La2PtGe3 (space group Pmm2, No. 25)
functional: r²SCAN
a-axis length: 4.306 Å
unit-cell edge length b: 4.423 Å
length of lattice vector c: 7.340 Å

HfTi2Al4 (space group I4/mmm, No. 139), In_Al defect, 1 of 16 replaced
functional: r²SCAN
a-axis length: 6.682 Å
length of lattice vector c: 5.379 Å
doped-site bond distance d_avg, averaged over the 9 nearest neighbours: 2.832 Å
relative variation of the volume per atom: 1.282 %

ordered Sr0.75Ca0.25FeO3 (space group Amm2, No. 38), Ba_Sr defect (site 3 of 3), 1 of 6 replaced
functional: GGA-PBEsol
a-axis length: 7.543 Å
unit-cell edge length b: 7.558 Å
length of lattice vector c: 7.565 Å
doped-site bond distance d_avg, averaged over the 12 nearest neighbours: 2.708 Å
relative variation of the volume per atom: 1.166 %

tau-manganese aluminum, Bi_Mn defect, 1 of 16 replaced
functional: r²SCAN
a-axis length: 2.738 Å
length of lattice vector c: 3.784 Å
doped-site bond distance d_avg, averaged over the 12 nearest neighbours: 2.840 Å
relative variation of the volume per atom: 5.829 %

LaTiPO (space group P4/nmm, No. 129), Se_P defect, 1 of 8 replaced
functional: r²SCAN
a-axis length: 4.091 Å
length of lattice vector c: 9.027 Å
doped-site bond distance d_avg, averaged over the 4 nearest neighbours: 2.608 Å
relative variation of the volume per atom: 0.055 %

Nb3Mo5 (space group Im-3m, No. 229), Zr_Nb defect, 1 of 12 replaced
functional: r²SCAN
a-axis length: 6.413 Å
doped-site bond distance d_avg, averaged over the 8 nearest neighbours: 2.808 Å
relative variation of the volume per atom: 0.560 %

Cr2Rh3Pt4 (space group C2/m, No. 12)
functional: r²SCAN
remark: not the ground state; doubtful
a-axis length: 8.630 Å
unit-cell edge length b: 3.877 Å
length of lattice vector c: 8.171 Å
crystal density: 15.27 g/cm³
mean nearest-neighbour distance: 2.690 Å
lattice parameter β (conventional cell): 108.4 °

Sc2GaAlN4 (space group C2/m)
functional: r²SCAN
a-axis length: 10.02 Å
unit-cell edge length b: 3.075 Å
length of lattice vector c: 5.326 Å

Ca2Cu3NiAs4 (space group P-4m2, No. 115)
functional: r²SCAN
a-axis length: 4.165 Å
length of lattice vector c: 9.943 Å

MnFeAs (space group P-62m, No. 189), Ge_As defect (next to 6 Fe and 3 Mn), 1 of 9 replaced
functional: GGA-PBEsol
a-axis length: 6.272 Å
length of lattice vector c: 3.287 Å
doped-site bond distance d_avg, averaged over the 9 nearest neighbours: 2.393 Å
relative variation of the volume per atom: 0.201 %

Y4SiSe3 (space group I4/mmm, No. 139)
functional: r²SCAN
a-axis length: 5.778 Å
length of lattice vector c: 11.64 Å

NaNdSe2 (space group R-3m, No. 166)
functional: GGA-PBEsol
a-axis length: 4.224 Å
length of lattice vector c: 20.42 Å
crystal density: 5.134 g/cm³
mean nearest-neighbour distance: 2.943 Å
shortest nearest-neighbor distance: 2.911 Å
experiment: a = 4.25, c = 20.82 Å (NaFeO2 type)

Mg2AuAg (space group P4/mmm, No. 123)
functional: r²SCAN
a-axis length: 4.564 Å
length of lattice vector c: 3.399 Å

ZrRhNiIn (space group F-43m, No. 216), Ag_In defect, 1 of 8 replaced
functional: r²SCAN
a-axis length: 6.379 Å
doped-site bond distance d_avg, averaged over the 8 nearest neighbours: 2.791 Å
relative variation of the volume per atom: -0.589 %

Sr3Sc2O6 (space group I4/mmm, No. 139)
functional: r²SCAN
a-axis length: 4.068 Å
length of lattice vector c: 20.11 Å

Y6NiBr10 (space group P-1, No. 2)
functional: HSE
a-axis length: 7.303 Å
unit-cell edge length b: 9.095 Å
length of lattice vector c: 9.136 Å